DFT results

ScSbSe<sub>2</sub>Te, 2D slab by LDA → IP 5.82 eV
InSe, 2D slab, +1% uniaxial strain along a shortest lattice vector by rSCAN → IP 5.67 eV
W<sub>2</sub>Te<sub>3</sub>S, 2D slab, -1.5% biaxial strain in its plane by LDA (remark: doubtful) → IP 5.19 eV
GeSb<sub>2</sub>S<sub>4</sub>, 2D slab by rev-vdW-DF2 (remark: doubtful) → IP 6.22 eV
BiSb<sub>3</sub>Te<sub>6</sub>, 2D slab, +1% biaxial strain in its plane by HSEsol → IP 5.56 eV
GaSe, sheet, on the lattice of GaS by GGA-PBEsol → IP 5.63 eV
AlSe, 2D slab, -0.75% uniaxial strain along a shortest lattice vector by PBEsol+D3(BJ) → IP 5.15 eV
SnBiSbTe<sub>4</sub>, 2D slab, +3% biaxial strain in its plane by WC → IP 5.20 eV
WTe2, sheet by r²SCAN → IP 4.86 eV
BiSbTa<sub>2</sub>O<sub>4</sub>S<sub>4</sub>, 2D slab by WC (remark: doubtful) → IP 6.15 eV
Zn2NI, sheet by PW91 (remark: doubtful) → IP 4.63 eV
As<sub>2</sub>S<sub>3</sub>, 2D slab by GGA-PBEsol → IP 5.78 eV
SnSe, 2D slab by GGA-PBE → IP 4.38 eV
Ga6Te3Se2S, sheet, +6% uniaxial strain along a shortest lattice vector by PBE0 (remark: doubtful) → IP 6.39 eV
GaTe, 2D slab by GGA-PBEsol → IP 5.30 eV
WMoS<sub>4</sub>, 2D slab, +2% uniaxial strain in its plane, at right angles to a shortest lattice vector, other dimensions held by r²SCAN → IP 5.92 eV